First-principles data

1. InGaZnO4 with an amorphous structure, Zn atom (neighbours O at 1.97, 1.99, 2.06 and 2.19 Å; H at 1.68 Å; nearest metal Zn at 2.75 Å; 1.68 Å from the defect) at interstitial H (charge -1; as H on metal; nearest metals Zn at 1.7 Å, Zn at 1.8 Å, In at 2.2 Å, Zn at 2.5 Å and In at 3.2 Å): HSE06 on r²SCAN geometries (remark: such values missed their lab check; a learned potential made the glass; usually not the lowest form at this charge) quadrupole coupling C_Q of ⁶⁷Zn 22.7 MHz, field-gradient asymmetry η 0.28